Calculated properties

formula; space group; theory; effective mass of electrons in the (001) plane [m₀]; electron effective mass along [001] [m₀]
SrLaFeO4; I4mm; r²SCAN+U; 14; 4.7